First-principles data

With HSE06-D3(BJ)//r2SCAN+rVV10, we obtain for the reaction Ga(C2H5)3(g) → Ga(C2H5)2* + C2H5* (dissociative adsorption) at the two atoms of one dimer (bare As and bare As) on adsorbate-free c(4×4)β GaAs(001) (dimer located midway along its block, lateral cell area 1.28 nm²) (remark: r2SCAN+rVV10 missed its lab check on barriers) a barrier height referenced to the adsorbed state of 1.37 eV, a saddle-point energy relative to the separated reactants of 0.35 eV, an Ea,rev of 2.20 eV and an overall barrier height, largest energy difference between any state and a later, higher one of 1.37 eV.
Calculations on the reaction of [VO(OH)3] with C2H5NO2 in water to give [VO2(C2H4NO2)(H2O)] and H2O (ligand, in any protonation state: glycinate) with DLPNO-CCSD(T)/CBS//B3LYP-D4 plus ωB97M-V/SMD solvation with no outer waters (remark: not checked against measurements, and ωB97M-V/SMD's mean absolute error on binding constants is 8.1 log units; a large T1 diagnostic) yield a decadic logarithm of Keq at 25 °C of 8.3.
Calculations on the reaction O-H* + Hf(MeCp)2Me(OMe) → O-Hf(MeCp)2(OMe)* + CH4 (Hf(MeCp)2Me(OMe) = methoxo(methyl)bis(methylcyclopentadienyl)hafnium) at a full inhibitor layer of butylphosphonic acid (bound by BuPO3H2 + OH* → PC4H10O3* + H2O; 3.4 per nm²), less one molecule per cell, on OH-terminated amorphous SiO2 (4.1 OH nm⁻²) (1.45 nm² surface unit cell) with r2SCAN+rVV10 (remark: a spectator ligand has slipped on or left its metal; one patch of a glass that a learned potential made; the slab has a lower form) yield a r‡(H–C) for the reacting atoms of 1.37 Å, a r‡(Hf–O) for the reacting atoms of 3.63 Å, a r‡(O–H) for the reacting atoms of 1.25 Å and a r‡(Hf–C) for the reacting atoms of 2.48 Å.
With HSE06 ΔSCF on r2SCAN geometries, we obtain for vanadium substituting for Al in corundum (Al2O3) (charge +2, atom: Al with 6 O at 1.81 to 2.09 Å, 2.9 Å from the defect) (remark: such values missed their lab check, which had only other elements) a ΔEB(Al 2p) relative to the perfect crystal of 0.90 eV.